{"formula": "Al₂B₅N₇", "sg": "No. 5", "case": "substitutional Pb on the Al site, 1 in 6", "xc": "TM", "remark": "doubtful: it includes the strain energy of another functional's geometry", "substitutional energy [eV]": 9.7}
{"formula": "La2Au4ZnGa3", "sg": "C222", "case": "Y substituting for La, 1 in 6", "xc": "SG4", "density of states within about 0.4 eV of the Fermi energy [states/eV per atom]": 0.549}